First-principles data

## NiS$_{2}$ (nickel disulphide), film with its surfaces parallel to the (100) planes, about 9 Å thick
LDA results
electron work function: 5.12 eV